Simulation summary

gas-phase dissociative electron attachment e⁻ + SbCl2(NHtBu) → SbCl(NHtBu)⁻ + Cl / r²SCAN-D4//ωB97X-D3(BJ) (remark: not checked against measurements) / thermochemical threshold energy at 0 K 2.09 eV
OH-covered monoclinic HfO2(-111) (2.3 terminal OH nm⁻², 2.3 bridging OH nm⁻²), band of the C-H stretch of CH3 bonded to C (the lower in wavenumber of 2 such; one mode per cell) at the reacting site after the step O-H* + AlEt3 → O-AlEt2* + C2H6, 1.3 nm² cell / r²SCAN+rVV10 (remark: not checked against measurements; the product may have lower forms) / infrared intensity (per cell, field normal to the surface) 39 km/mol
c-silicon, pair made of an Au substitutional and a Ge substitutional, charge 0, spin 3/2, about C3v symmetry / HSE06 hybrid DFT (remark: the ground state is unsure) / net spin on all the Au atoms 0.53 electrons / net spin on all the Ge atoms 0.30 electrons / net spin on all the Si atoms 2.17 electrons
B-niobium pentoxide, interstitial F atom, with the pure elements as reservoirs / r²SCAN with HSE06 band edges (remark: a lower state may be missing; the guest may have taken a host atom's site; not checked against measurements) / formation energy with Fermi level in mid gap -0.10 eV / most stable charge with Fermi level in mid gap 1 e
hexagonal gallium nitride, pair made of Cd replacing Ga and a vacancy on the N sublattice, charge +1, spin 1/2, about Cs symmetry, nucleus: Ga with 4 N at 1.93 to 1.99 Å, 6.23 Å from the atom with the most spin, mean of 2 alike / r²SCAN on HSE06 geometries (remark: this charge is never the stable one) / quadrupole coupling eQVzz/h of ⁶⁹Ga 12.4 MHz / net spin on the atom (in its Voronoi cell) 0.004 electrons
wurtzite zinc oxide [P63mc], Au replacing Zn, in its lowest form at each charge / r2SCAN meta-GGA (remark: not checked against measurements) / relaxation volume (charge 0) 6.9 Å³ / slope of the formation energy with tensile biaxial strain in the (001) plane (charge 0) -104 meV/% / slope of the formation energy with tensile strain under uniaxial stress along [100] (charge 0, minimum over orientations) -61 meV/% / slope of the formation energy with tensile strain under uniaxial stress along [100] (charge 0, maximum over orientations) -10 meV/%
ZnTe (F-43m) with Ga replacing 3.12% of the Zn atoms (5.6×10²⁰ cm⁻³), periodic array of neutral dopants, at the undoped r2SCAN+rVV10 lattice, no spin-orbit coupling / r2SCAN meta-GGA (remark: not checked against measurements; its carriers are neither clearly free nor bound) / computed mean energy of the majority-spin Ga s level in the gap (above the valence band edge) 1.58 eV / computed bottom of the majority-spin Ga s level in the gap (above the valence band edge) 1.25 eV / computed top of the majority-spin Ga s level in the gap (above the valence band edge) 1.66 eV / filling of the majority-spin Ga s level in the gap 97 % / share on Ga of the majority-spin Ga s level in the gap 30 %
hydroxylated m-ZrO2(-111) at a bridging OH coverage of 4.5 nm⁻², O atom (bonded to 2 H, and to Zr of the surface; donating an H bond to O) of intact adsorbed H2O, coverage 0.75 per nm² / r²SCAN ΔSCF on r²SCAN+rVV10 geometries (remark: its lab check passed, but had no case like this; a bond of the surface opens) / core-level O 1s binding energy (from the vacuum level of the adsorbate-free surface, calibrated to one measured line) 537.59 eV / core-level O 1s binding-energy shift (relative to the substrate's own line) 2.93 eV / initial-state part of the O 1s shift (relative to the substrate's own line) 1.09 eV / final-state (screening) part of the O 1s shift (relative to the substrate's own line) 1.84 eV
gas-phase addition Nb((CH3)3CN)(N(CH3)2)3 + BCl3 -> Nb(BCl2NC(CH3)3)(N(CH3)2)3Cl / r²SCAN-D4//ωB97X-D3(BJ) (remark: not checked against measurements) / transition-state enthalpy at 298 K (relative to the separated reactants, singlet path, step 1 of 2) -5.3 kJ/mol
hydroxylated β-Ga2O3(010) surface (initially 5.8 terminal OH nm⁻² and 5.8 bridging OH nm⁻²) at an adsorbed HF coverage of 2.9 nm⁻², 1.37 nm² cell / HSE06//r²SCAN+rVV10 (remark: the starting surface has a lower form) / highest occupied level of the slab's upper half (relative to vacuum) -7.82 eV / lowest unoccupied level of the slab's upper half (relative to vacuum) -3.07 eV
a-In-Zn-O (cation ratio In:Zn = 1:1), O atom (bonded to 3 In and 1 Zn; 3.62 Å from the defect) at an O vacancy (charge 0; the missing O was bonded to 1 In and 3 Zn; nearest metals In at 1.9 Å, Zn at 2.0 Å, Zn at 2.3 Å, Zn at 2.4 Å and In at 2.9 Å) / r2SCAN meta-GGA (remark: not checked against measurements; a learned potential made the glass; it may ionize in a larger cell; with the core hole its sign may differ) / initial-state O 1s binding-energy shift (relative to its element's mean in the defect-free film) -0.11 eV / initial-state O 1s binding-energy shift (relative to the same atom without the defect) 0.03 eV
PZT 50/50 (Pb2ZrTiO6) [R3m], Fe replacing Ti, with the pure elements as reservoirs / rev-vdW-DF2 with HSE06 band edges (remark: not checked against measurements) / formation energy with Fermi level in mid gap 5.81 eV / most stable charge with Fermi level in mid gap -1 e
B-O bond-breaking reaction of water with the borosilicate glass model BF2-OSi(OH)3 in aqueous solution (aided by NH3), 3 further explicit waters, etchant at 1 mol/L, associative path / ωB97M-V/C-PCM//B3LYP-D4 (remark: this method missed its lab check; rough, as its top isn't a saddle) / Gibbs energy barrier at 25 °C (largest rise from the reactants or any minimum reached first) 82.0 kJ/mol / log10 of the Eyring rate per bond in s⁻¹ (25 °C, 1 mol/L of etchant) -1.6
a-Ga-Zn-O (cation ratio Ga:Zn = 1:1), O atom (neighbours Ga at 1.84 Å (which has 3 O), Ga at 1.88 Å (4 O), Zn at 2.01 Å (3 O); 2.56 Å from the defect) at an O vacancy holding one H (charge 0; as H on metal; the missing O was bonded to 2 Ga and 2 Zn; nearest metals Zn at 1.8 Å, Ga at 2.1 Å, Zn at 2.6 Å, Ga at 2.8 Å and Zn at 3.1 Å) / r2SCAN meta-GGA (remark: a learned potential made the glass; it may ionize in a larger cell; this form is never the stable one in HSE06) / net s spin on the atom (in its PAW sphere) 0.008 electrons / net p spin on the atom (in its PAW sphere) 0.040 electrons
amorphous In-Ga oxide (In:Ga = 1:2), O atom (of a hydroxyl; neighbours Ga at 1.91 Å (which has 4 O), In at 2.29 Å (6 O), In at 2.33 Å (6 O); H at 0.991 Å; 0.99 Å from the defect) at interstitial H (charge +1; as a hydroxyl; nearest metals Ga at 2.4 Å, Ga at 2.5 Å, In at 2.5 Å, Ga at 2.6 Å and In at 2.8 Å), 1 eV broadening, energy scale calibrated to ZnO's measured peak / LAK with a full core hole on r²SCAN geometries (remark: not checked against measurements; a learned potential made the glass) / peak cross-section of the O K-edge absorption (1st of 3 peaks) 1.02 Mb / peak cross-section of the O K-edge absorption (2nd of 3 peaks) 1.13 Mb / peak cross-section of the O K-edge absorption (3rd of 3 peaks) 1.07 Mb
rutile SnO2 [P42/mnm], vanadium (V, which isn't a vacancy) on Sn's site, net spin 1 μB at charge +2 and 0 μB at charge +1 / HISS (remark: such barriers missed their lab check, and real ones can be far lower) / classical capture barrier from the configuration-coordinate curves (electron capture at charge +2) 0.84 eV / Marcus capture barrier (electron capture at charge +2) 0.50 eV / classical capture barrier from the configuration-coordinate curves (hole capture at charge +1) 0.09 eV / Marcus capture barrier (hole capture at charge +1) 0.07 eV
adsorbate-free Rh (111) facet, Cl atom (bonded to W, and to Rh of the surface) of intact adsorbed WOCl4, coverage 1.01 per nm² / r²SCAN ΔSCF on r²SCAN+rVV10 geometries (remark: not checked against measurements; partly dissociated, with a bond stretched by over 18%; at best metastable, as a reacted form is lower) / core-level Cl 2p3/2 binding-energy shift (relative to Cl bonded to W in gaseous WOCl4, after adding the adsorbate-free surface's work function) -1.97 eV / initial-state part of the Cl 2p3/2 shift (relative to Cl bonded to W in gaseous WOCl4, after adding the adsorbate-free surface's work function) 0.61 eV / final-state (screening) part of the Cl 2p3/2 shift (relative to Cl bonded to W in gaseous WOCl4, after adding the adsorbate-free surface's work function) -2.58 eV
SiH3Br on the Mo/Si-terminated (110) surface of tetragonal MoSi2 / rev-vdW-DF2 (remark: this method missed its lab check) / adsorption energy (negative if bound) -1.79 eV / formation energy (against SiH4(g), HBr(g) and H2(g)) -2.52 eV
a-SiOₓ (x = 1.75, Si40O70 model), reaction Si-Si + HBr → Si-Br + H-Si of one molecule with one Si-Si bond, at the bond with the lowest transition state found / rev-vdW-DF2 on r²SCAN+rVV10 geometries (remark: barely checked against measurements; the glass is a bond-switching model; probably about 0.2 eV too low, to judge by coupled cluster on molecules) / activation barrier (from the molecule's lowest state beside the bond) 1.18 eV
Sc-substituted polar orthorhombic HfO2 with Sc on 6.25% of cation sites and 1.56% of the O sites vacant to compensate it, (001) film at -2% biaxial strain, one quasi-random Hf30Sc2O63 cell, uniform polarization reversal through the tetragonal structure / r²SCAN+rVV10 (remark: not checked against measurements) / switching barrier 67.3 meV per formula unit / energy of the reversed state relative to the start, with the dopants left in place 6.4 meV per formula unit / spontaneous polarization (half the charge switched along c) 56.1 μC/cm²
gaseous NbCl4(OiPr), name: tetrachloro(isopropoxo)niobium / ωB97M-V//ωB97X-D3(BJ) (remark: not checked against measurements; the ion is at best metastable) / adiabatic ionization energy 9.52 eV
F-covered monoclinic HfO2(-111), 18.3 F atoms/nm², reaction Hf* + F* + Htfac(g) → Hf(tfac)* + HF(g) (tfac = trifluoroacetylacetonate) at a top Hf atom (originally bonded to 6 F; already out on the surface, 6.3 Å from its lattice site), in a rebuilt form of the surface, 1.31 nm² cell / rev-vdW-DF2//r²SCAN+rVV10 (remark: not checked against measurements; the surface has many rebuilt forms, and lower ones may exist; the surface is metastable, as it has a lower form) / reaction energy of the ligand's uptake -0.77 eV
Ru at the Σ9 (221)[1-10] symmetric tilt boundary in face-centred cubic Ir, substituting for Ir, 4.51 solute atoms per nm² / r²SCAN + Landauer transport (remark: this method missed its lab check on pure metals' clean boundaries; may not be converged) / specific resistance added to the clean boundary's 0.052 fΩ m² / specific resistance 0.686 fΩ m² / mean electron reflection probability 57.3 % / Landauer conductance per area 0.8352 ×10¹⁵ S/m²
β-silicon carbide, diffusion of the As_Si-V_Si complex, path: the lowest for long-range travel, charge 0 / HSE06 hybrid DFT (remark: a rival form or path lies close; not checked against measurements) / migration volume (positive if pressure raises the barrier) 10.5 Å³ / slope of the migration barrier with tensile biaxial strain in the (001) plane (minimum over orientations) -302 meV/% / slope of the migration barrier with tensile biaxial strain in the (001) plane (maximum over orientations) -40 meV/% / slope of the migration barrier with tensile strain under uniaxial stress along [110] (minimum over orientations) -162 meV/% / slope of the migration barrier with tensile strain under uniaxial stress along [110] (maximum over orientations) 50 meV/%
(111) surface of CdF2, reaction Cd* + F* + Sn(acac)2(g) → Cd(acac)* + SnF(acac)(g) at a top Cd atom (originally bonded to 7 F), 1.50 nm² cell / HSE06-D3(BJ)//r²SCAN+rVV10 (remark: not checked against measurements) / reaction energy of the ligand's uptake -0.32 eV
In3AlAs4 [P-43m], Au replacing In, an ordered alloy / r²SCAN+rVV10 / Bader charge of the Au atom (defect charge 0) -0.20 e / Bader charge of the Au atom (defect charge -1) -0.23 e / Bader charge of the Au atom (defect charge -2) -0.29 e
Al(Me-amd)(CH3)2 adsorbed on Al-terminated NiAl(100), Me-amd: N,N'-dimethylacetamidinate / rev-vdW-DF2 (remark: this method missed its lab check on binding energies; some starts fell apart, so it may be short-lived) / harmonic free energy of adsorption at 10 Pa (200 °C) -1.33 eV / harmonic free energy of adsorption at 10 Pa (300 °C) -0.96 eV / harmonic free energy of adsorption at 10 Pa (400 °C) -0.60 eV
amorphous In-Ga-Zn-O (In:Ga:Zn = 3:1:1), Zn atom (neighbours O at 1.85, 1.86, 2.06 and 2.41 Å; nearest metal In at 2.87 Å; 2.63 Å from the defect) at an O vacancy (charge +2; the missing O was bonded to 2 In and 2 Zn; nearest metals Zn at 2.2 Å, In at 2.5 Å, Zn at 2.6 Å, In at 2.7 Å and Zn at 3.6 Å) / r2SCAN meta-GGA (remark: not checked against measurements; a learned potential made the glass; without the cell's charged background, about 0.2 eV higher per unit of positive charge; with the core hole its sign may differ) / initial-state Zn 1s binding-energy shift (relative to its element's mean in the defect-free film) 1.01 eV / initial-state Zn 1s binding-energy shift (relative to the same atom without the defect) 0.90 eV
Ge(111), with one H on each top Ge atom, band of the symmetric N-C stretch of CH3 bonded to N (3 modes per cell) at the reacting site after the step Ge-H* + Hf(NMe2)4 → Ge-Hf(NMe2)3* + HNMe2, 1.2 nm² cell / rev-vdW-DF2 (remark: the product may have lower forms) / harmonic wavenumber (intensity-weighted mean) 945 cm-1
bare Ta(110), reaction Et* + H* → C2H6 (ligand's removal by adsorbed hydrogen; following C2H6 → Et* + H*), 1.23 nm² cell / transition-state theory on r²SCAN+rVV10 (remark: not checked against measurements) / log10 of the rate constant of crossing the barrier in s⁻¹ (100 °C) -11.8 / log10 of the rate constant of crossing the barrier in s⁻¹ (200 °C) -6.4 / log10 of the rate constant of crossing the barrier in s⁻¹ (300 °C) -2.8 / log10 of the rate constant of crossing the barrier in s⁻¹ (400 °C) -0.4
(101)-oriented α-cristobalite SiO2 with a single-silanol surface concentration of 4.9 × 10¹⁴ cm⁻², O atom (in C4H10GaO3; bonded to O and Ga; accepting an H bond from O) of the adsorbed product of the step O-GaEt2* + O3 → O-GaEt(OOOEt)* (earlier: GaEt3 binds at O-H and loses Et as C2H6), coverage 0.61 per nm² / HSE06 ΔSCF on r²SCAN+rVV10 geometries (remark: not checked against measurements; the product may have lower forms) / core-level O 1s binding-energy shift (relative to O bonded to O in gaseous O3) -3.99 eV
the gas-phase dissociative ionization e⁻ + Ta(NtBu)Cl → TaCl⁺ + NtBu + 2 e⁻ / CCSD(T)//ωB97X-D3(BJ) (remark: not checked against measurements) / thermochemical threshold energy at 0 K 13.60 eV